{"compound": "Rb2LiYF6", "space_group": "Fm-3m, No. 225", "method": "r²SCAN", "field gradient Vzz (Rb) [×10²¹ V/m²]": 0.00, "field gradient Vzz (Li) [×10²¹ V/m²]": 0.00, "field gradient Vzz (Y) [×10²¹ V/m²]": 0.00, "field gradient Vzz (F) [×10²¹ V/m²]": 1.27, "field gradient's asymmetry (F)": 0.00}
{"compound": "Cs3RbMo2O8", "space_group": "P-3m1, No. 164", "method": "r²SCAN", "field gradient Vzz (Rb) [×10²¹ V/m²]": -5.55, "field gradient's asymmetry (Rb)": 0.00, "quadrupole coupling size (Rb) [MHz]": 17.9, "highest NQR line (Rb) [MHz]": 8.95, "field gradient Vzz (Mo) [×10²¹ V/m²]": -2.96, "field gradient's asymmetry (Mo)": 0.00}
{"compound": "AgPtO3", "space_group": "Fd-3m", "method": "r²SCAN", "field gradient Vzz (Ag) [×10²¹ V/m²]": 11.1, "field gradient's asymmetry (Ag)": 0.00, "field gradient Vzz (O) [×10²¹ V/m²]": 8.55, "field gradient's asymmetry (O)": 0.69, "quadrupole coupling size (O) [MHz]": 5.29, "highest NQR line (O) [MHz]": 1.47}
{"compound": "TlPd3O4", "space_group": "Fm-3m, No. 225", "method": "r²SCAN", "field gradient Vzz (O) [×10²¹ V/m²]": -6.88, "field gradient's asymmetry (O)": 0.00, "quadrupole coupling size (O) [MHz]": 4.26, "highest NQR line (O) [MHz]": 1.28}
{"compound": "Cs3LaPu2Se6", "space_group": "C2/m, No. 12", "method": "r²SCAN+rVV10", "field gradient Vzz (La) [×10²¹ V/m²]": 5.56, "field gradient's asymmetry (La)": 0.04, "quadrupole coupling size (La) [MHz]": 27.7, "highest NQR line (La) [MHz]": 5.93}
{"compound": "Ca2MgPd3Ga4", "space_group": "P-4m2, No. 115", "method": "r²SCAN", "field gradient Vzz (Ca) [×10²¹ V/m²]": 1.75, "field gradient's asymmetry (Ca)": 0.26, "quadrupole coupling size (Ca) [MHz]": 1.72, "highest NQR line (Ca) [MHz]": 0.367, "field gradient Vzz (Mg) [×10²¹ V/m²]": 0.02}
{"compound": "NdCr2B6", "space_group": "Immm, No. 71", "method": "r²SCAN", "field gradient Vzz (Cr) [×10²¹ V/m²]": 3.65, "field gradient's asymmetry (Cr)": 0.47, "quadrupole coupling size (Cr) [MHz]": 13.3, "highest NQR line (Cr) [MHz]": 6.86}
{"compound": "HfZr2NiAu2Al3", "space_group": "Amm2, No. 38", "method": "r²SCAN", "field gradient Vzz (Hf) [×10²¹ V/m²]": -13.7, "field gradient's asymmetry (Hf)": 0.82, "quadrupole coupling size (Hf) [MHz]": 1113, "highest NQR line (Hf) [MHz]": 222, "field gradient Vzz (Zr) [×10²¹ V/m²]": 6.20, "field gradient's asymmetry (Zr)": 0.99}
{"compound": "C12H8CdI2N4O", "space_group": "P21", "method": "r²SCAN+rVV10", "field gradient Vzz (Cd) [×10²¹ V/m²]": 4.96, "field gradient's asymmetry (Cd)": 0.26, "field gradient Vzz (O) [×10²¹ V/m²]": 13.3, "field gradient's asymmetry (O)": 0.08, "quadrupole coupling size (O) [MHz]": 8.21, "highest NQR line (O) [MHz]": 2.46}
{"compound": "Cs2PdSeS", "space_group": "Imm2", "method": "r²SCAN+rVV10", "field gradient Vzz (Cs) [×10²¹ V/m²]": 8.87, "field gradient's asymmetry (Cs)": 0.73, "quadrupole coupling size (Cs) [MHz]": 0.735, "highest NQR line (Cs) [MHz]": 0.149, "field gradient Vzz (Se) [×10²¹ V/m²]": -22.8, "field gradient's asymmetry (Se)": 0.18}
{"compound": "Sr2LaAu6", "space_group": "P6/mmm, No. 191", "method": "r²SCAN", "field gradient Vzz (Sr) [×10²¹ V/m²]": 0.94, "field gradient's asymmetry (Sr)": 0.00, "quadrupole coupling size (Sr) [MHz]": 6.93, "highest NQR line (Sr) [MHz]": 1.16, "field gradient Vzz (La) [×10²¹ V/m²]": -1.71, "field gradient's asymmetry (La)": 0.00}
{"compound": "Y4CuTe2Se", "space_group": "P2/m, No. 10", "method": "r²SCAN+rVV10", "field gradient Vzz (Cu) [×10²¹ V/m²]": -4.41, "field gradient's asymmetry (Cu)": 0.80, "quadrupole coupling size (Cu) [MHz]": 23.5, "highest NQR line (Cu) [MHz]": 12.9, "field gradient Vzz (Se) [×10²¹ V/m²]": -1.78, "field gradient's asymmetry (Se)": 0.44}